Simulation summary

* Cu2SnTe3 (copper tin telluride) (Imm2), (100) surface, 8.6 Å thick film: PBEsol specific surface energy 0.4 J m-2
* intermetallic CaY2Cu (110) surface (P4/mmm), 9.9 Å thick film: r2SCAN specific surface energy 0.8 J m-2
* Sr2GdO4 (strontium gadolinium oxide) (Pbam), (010) surface, 5.0 Å thick film: HSE06 (remark: doubtful: it includes the strain energy of another functional's geometry) specific surface energy 0.9 J m-2
* W2Si (tungsten silicide) (Fddd), (010) surface, 8.4 Å thick film: HSE06 (remark: doubtful: it includes the strain energy of another functional's geometry) specific surface energy 2.9 J m-2